First-principles data

## Ba3Ge2P4 (space group C2/c)
r2SCAN+rVV10 results
electron mass (along b): 0.28 m_e
electron mass (at 9° from a): 0.35 m_e
electron mass (at 9° from the normal to the ab plane): 2.6 m_e

## Sr2BiIrO6 (space group R-3)
DFT (r2SCAN) results
energy above hull: 52 meV/atom
cohesive energy: 4.90 eV/atom
density: 7.81 g/cm³
formation energy with spin-orbit coupling: -1.858 eV/atom

## Fe3GaSn2 (space group P6/mmm)
DFT (r2SCAN) results
interband ε2 (3 eV): 15
interband ε2 (5 eV): 11

## Cr6GaAl (space group Pm-3)
DFT (r2SCAN) results
reflectance (450 nm): 49 %
reflectance (550 nm): 49 %
reflectance (633 nm): 47 %
reflectance (650 nm): 48 %

## Zr2TiN3 (space group I4/mmm)
DFT (r2SCAN) results
interband ε2 (0.5 eV): 6.3
interband ε2 (0.75 eV): 30
interband ε2 (1 eV): 37
interband ε2 (1.25 eV): 13
interband ε2 (1.5 eV): 7.4
interband ε2 (2 eV): 2.7

## Ba2Cu(BO3)2 (space group C2/m)
r2SCAN+U results
mean Bader charge (Ba): 1.62 e
mean Bader charge (Cu): 1.17 e
mean Bader charge (B): 2.40 e
mean Bader charge (O): -1.54 e

## C10H13NO (space group P1)
r2SCAN+rVV10 results
electrons per atom (filled shells, C 2p): 2.8
band centre from the valence band top (filled shells, C 2p): -4.18 eV
electrons per atom (filled shells, H 1s): 0.7
band centre from the valence band top (filled shells, H 1s): -5.07 eV
electrons per atom (filled shells, O 2p): 4.7
band centre from the valence band top (filled shells, O 2p): -2.81 eV

## Sr2Si5N8 (space group Pmn21)
DFT (r2SCAN) results
elastic constant (C11): 364 GPa
elastic constant (C12): 71.4 GPa
elastic constant (C13): 77.7 GPa
elastic constant (C22): 280 GPa
elastic constant (C23): 129 GPa
elastic constant (C33): 323 GPa

## Fe5O8 (space group C2/m)
r2SCAN+U results
mean Bader basin volume (Fe): 7.8 Å³
mean Bader basin volume (O): 12.7 Å³

## Mn2NiN (space group P63/mmc)
DFT (r2SCAN) results
volume: 11 Å³/atom

## Ca2Au2Sb (space group Immm)
r2SCAN+rVV10 results
field gradient Vzz (Ca): 1.94 ×10²¹ V/m²
field gradient's asymmetry (Ca): 0.08
quadrupole coupling size (Ca): 1.91 MHz
highest NQR line (Ca): 0.410 MHz
field gradient Vzz (Sb): -19.0 ×10²¹ V/m²
field gradient's asymmetry (Sb): 0.74

## MoTeS (space group R3m)
hybrid DFT (HSE06) results
computed least direct gap: 1.80 eV
computed band gap with spin-orbit coupling: 0.91 eV
computed least direct gap with spin-orbit coupling: 1.63 eV